Within DFT-r2SCAN, Ru$_{2}$B$_{3}$ (#194) (remark: not checked against measurements) is found to have a fraction of the Fermi surface area on open sheets of 65 % and a S$_{h}$,closed/S$_{FS}$ (area ratio, closed hole pockets to total Fermi surface) of 35 %.
Within DFT-r2SCAN, LuRh$_{3}$B$_{2}$ (#191) (remark: not checked against measurements) is found to have a fraction of the Fermi surface area on open sheets of 80 %, a relative Fermi surface area of closed electron-like pockets of 18 % and a S$_{h}$,closed/S$_{FS}$ (area ratio, closed hole pockets to total Fermi surface) of 1 %.
Within DFT-r2SCAN, L12 ScPd3 (Pm-3m) (remark: not checked against measurements) is found to have a fraction of the Fermi surface area on open sheets of 78 % and a S$_{h}$,closed/S$_{FS}$ (area ratio, closed hole pockets to total Fermi surface) of 21 %.
NbIr (#51) was studied in DFT-r2SCAN (remark: not checked against measurements; the lattice has imaginary phonons at 295 K in one or more functionals), where its fraction of the Fermi surface area on open sheets equals 82 %, its relative Fermi surface area of closed electron-like pockets equals 6 % and its S$_{h}$,closed/S$_{FS}$ (area ratio, closed hole pockets to total Fermi surface) equals 10 %.
Ag$_{2}$ScAl (#225) was studied in DFT-r2SCAN (remark: not checked against measurements), where its relative Fermi surface area of closed electron-like pockets equals 41 % and its S$_{h}$,closed/S$_{FS}$ (area ratio, closed hole pockets to total Fermi surface) equals 59 %.
Within DFT-r2SCAN, Ni$_{2}$In$_{3}$ (#164) (remark: not checked against measurements) is found to have a fraction of the Fermi surface area on open sheets of 72 %, a S$_{h}$,closed/S$_{FS}$ (area ratio, closed hole pockets to total Fermi surface) of 18 % and a relative Fermi surface area of closed electron-like pockets of 11 %.
Within DFT-r2SCAN, BaAg$_{5}$ (#191) (remark: not checked against measurements) is found to have a fraction of the Fermi surface area on open sheets of 70 %, a relative Fermi surface area of closed electron-like pockets of 26 % and a S$_{h}$,closed/S$_{FS}$ (area ratio, closed hole pockets to total Fermi surface) of 4 %.
Within DFT-r2SCAN, LaCu$_{2}$ (#191) (remark: not checked against measurements) is found to have a fraction of the Fermi surface area on open sheets of 63 %, a S$_{h}$,closed/S$_{FS}$ (area ratio, closed hole pockets to total Fermi surface) of 24 % and a relative Fermi surface area of closed electron-like pockets of 12 %.
δ-TaN (#225) was studied in DFT-r2SCAN (remark: not checked against measurements; the lattice has imaginary phonons at 295 K in one or more functionals), where its fraction of the Fermi surface area on open sheets equals 56 % and its relative Fermi surface area of closed electron-like pockets equals 44 %.
Within DFT-r2SCAN, Li2PtGa (F-43m) (remark: not checked against measurements) is found to have a fraction of the Fermi surface area on open sheets of 80 % and a S$_{h}$,closed/S$_{FS}$ (area ratio, closed hole pockets to total Fermi surface) of 20 %.
Within DFT-r2SCAN, Rh (#225) (remark: not checked against measurements) is found to have a relative Fermi surface area of closed electron-like pockets of 79 % and a S$_{h}$,closed/S$_{FS}$ (area ratio, closed hole pockets to total Fermi surface) of 21 %.
CaPd$_{2}$P$_{2}$ (#139) was studied in DFT-r2SCAN (remark: not checked against measurements), where its fraction of the Fermi surface area on open sheets equals 100 %.
Within DFT-r2SCAN, SrPd$_{5}$ (#191) (remark: not checked against measurements) is found to have a fraction of the Fermi surface area on open sheets of 89 %, a S$_{h}$,closed/S$_{FS}$ (area ratio, closed hole pockets to total Fermi surface) of 9 % and a relative Fermi surface area of closed electron-like pockets of 2 %.
LiPdIn$_{2}$ (#225) was studied in DFT-r2SCAN (remark: not checked against measurements), where its fraction of the Fermi surface area on open sheets equals 91 %, its S$_{h}$,closed/S$_{FS}$ (area ratio, closed hole pockets to total Fermi surface) equals 6 % and its relative Fermi surface area of closed electron-like pockets equals 3 %.
Within DFT-r2SCAN, 2H Cu$_{3}$Al martensite (with the a axis shorter than b) (remark: not checked against measurements) is found to have a fraction of the Fermi surface area on open sheets of 92 % and a S$_{h}$,closed/S$_{FS}$ (area ratio, closed hole pockets to total Fermi surface) of 8 %.
ordered Mg$_{0.5}$Zn$_{0.5}$Ag (#225) was studied in DFT-r2SCAN (remark: not checked against measurements), where its fraction of the Fermi surface area on open sheets equals 86 % and its S$_{h}$,closed/S$_{FS}$ (area ratio, closed hole pockets to total Fermi surface) equals 14 %.
Within DFT-r2SCAN, Heusler Ni$_{2}$TaAl (remark: not checked against measurements; the lattice has imaginary phonons at 295 K in one or more functionals) is found to have a relative Fermi surface area of closed electron-like pockets of 41 % and a S$_{h}$,closed/S$_{FS}$ (area ratio, closed hole pockets to total Fermi surface) of 59 %.
W (#229) was studied in DFT-r2SCAN (remark: not checked against measurements), where its relative Fermi surface area of closed electron-like pockets equals 54 % and its S$_{h}$,closed/S$_{FS}$ (area ratio, closed hole pockets to total Fermi surface) equals 45 %.